Simulation summary

gas-phase dissociative electron attachment e⁻ + Ti(OEt)3 → Ti(OEt)2⁻ + OEt
functional: B2GP-PLYP-D3(BJ)//ωB97X-D3(BJ)
remark: not checked against measurements; spin-contaminated; a structure keeps a stray imaginary mode
0 K thermochemical threshold energy: 4.24 eV